Ba<sub>2</sub>HI<sub>2</sub>F in P-4m2, #115 / r2SCAN+rVV10 / square root of the per-axis mean-square displacement (MSD) of Ba at 0 K 0.040 Å / square root of the per-axis mean-square displacement (MSD) of H at 0 K 0.149 Å / square root of the per-axis mean-square displacement (MSD) of I at 0 K 0.045 Å / square root of the per-axis mean-square displacement (MSD) of F at 0 K 0.068 Å